Crystal  Case  Functional  Remark  Result
Si0.5Ge0.5(100)-(2×1), with one H on each dimer atom, then modified (H replaced by F: 4.9 per nm²)  recoil ejection of SiF3 from the surface, kick along the outward normal to the group SiF3 as a whole, which has 1 Si-Ge bond to the surface and whose Si lies 0.89 Å below the highest atom, 1.22 nm² cell at 0 K  r²SCAN  Bader's method divides the host's own bonds unreliably  pre-recoil Bader charge Q_B of the Si that receives the kick 2.49 e; average QTAIM charge of the Ge atoms directly bonded to it before the impulse -0.28 e
initially bare Si(100), with buckled dimers (p(2×2)), then modified (added F: 8.5 per nm²)  recoil ejection of SiF2 from the surface, kick along the outward normal to the group SiF2 as a whole, which has 2 Si-Si bonds to the surface and whose Si lies 1.49 Å below the highest atom, 1.18 nm² cell at 0 K  r²SCAN  Bader's method divides the host's own bonds unreliably  pre-recoil Bader charge Q_B of the Si that receives the kick 1.54 e; average QTAIM charge of the Si atoms directly bonded to it before the impulse 0.01 e